O-Ru(PhEt)(Et-chd·H)* on a-HfO₂ (6.7 OH per nm²), formed by reaction of Ru(PhEt)(Et-chd) with O-H*, reaction Ru(PhEt)(Et-chd·H)* + H2 → Ru(Et-chd·H)(H2)* + PhEt (with further changes of bonds), 1.19 nm² cell, gas at 10 Pa / transition-state theory on rev-vdW-DF2//r2SCAN+rVV10 (remark: not checked against measurements; a lower path may exist; one patch of a glass that a learned potential made; other bonds change too; the precursor's own reaction is doubtful; the saddle covers only part of the step; with estimated vibrations) / log10(r_net / s⁻¹) per site at 150 °C, competing reactions neglected: -10.8 / log10(r_net / s⁻¹) per site at 250 °C, competing reactions neglected: -8.2 / log10(r_net / s⁻¹) per site at 350 °C, competing reactions neglected: -6.4 / log10(r_net / s⁻¹) per site at 450 °C, competing reactions neglected: -5.1
amorphous MoO3 with 4.1 OH per nm² (a model of molybdenum's native oxide), carrying the product of O-H* + Mo(NtBu)2(NMe2)2 → O-Mo(NtBu)2(NMe2)* + HNMe2, reaction Mo(NtBu)2(NMe2)* + H2 → MoH(NtBu)(NHtBu)(NMe2)*, 1.46 nm² cell, gas at 10 Pa / transition-state theory on r2SCAN+rVV10 (remark: not checked against measurements; from a constrained structure, not a true saddle; one patch of a glass that a learned potential made; the product can fall back, so it assumes a further step that takes 1 s; with estimated vibrations) / log10(r_net / s⁻¹) per site at 150 °C, competing reactions neglected: -9.9 / log10(r_net / s⁻¹) per site at 250 °C, competing reactions neglected: -7.3 / log10(r_net / s⁻¹) per site at 350 °C, competing reactions neglected: -7.2 / log10(r_net / s⁻¹) per site at 450 °C, competing reactions neglected: -7.6
Cu(111) (clean surface), reaction C6H9* + H2 → BuCCH + H* at a full inhibitor layer of 1-hexyne (bound by BuCCH → C6H9* + ½ H2; 6.1 per nm²), 1.48 nm² cell, gas at 10 Pa / transition-state theory on r2SCAN+rVV10 (remark: this method missed its lab check on layers' densities and losses; a higher saddle may lie on the way; a lower path may exist) / log10(r_net / s⁻¹) per site at 150 °C, competing reactions neglected: -11.9 / log10(r_net / s⁻¹) per site at 250 °C, competing reactions neglected: -9.1 / log10(r_net / s⁻¹) per site at 350 °C, competing reactions neglected: -7.1 / log10(r_net / s⁻¹) per site at 450 °C, competing reactions neglected: -5.7
pristine C54-TiSi₂(001), reaction C3H9Si* → CH3* + C2H6Si* at a full inhibitor layer of (dimethylamino)trimethylsilane (bound by SiMe3(NMe2) → SiC3H9* + C2H6N*; 1.3 per nm²), 1.57 nm² cell / transition-state theory on rev-vdW-DF2//r2SCAN+rVV10 (remark: r2SCAN+rVV10 missed its lab check on layers' densities and losses; faster ways of decomposing weren't searched; the product can fall back, so it assumes a further step that takes 1 s; the products may lie far above their lowest places; the slab has a lower form; with estimated vibrations) / log10(r_net / s⁻¹) per site at 150 °C, competing reactions neglected: -5.5 / log10(r_net / s⁻¹) per site at 250 °C, competing reactions neglected: -4.4 / log10(r_net / s⁻¹) per site at 350 °C, competing reactions neglected: -3.7 / log10(r_net / s⁻¹) per site at 450 °C, competing reactions neglected: -3.2